When tetragonal Pb₂MnO₂Cl₂ [I4/mmm, no. 139] is calculated with rVV10, the density of states within about 0.2 eV of the Fermi energy is 0.305 states/eV per atom, the spin polarisation near the Fermi level is -56.27 %, the Hill-averaged shear modulus GH is 21.99 GPa, the polycrystalline Young's modulus (Hill) is 58.07 GPa, the elastic stiffness constant C11 is 87.79 GPa and the elastic stiffness constant C12 is 59.70 GPa.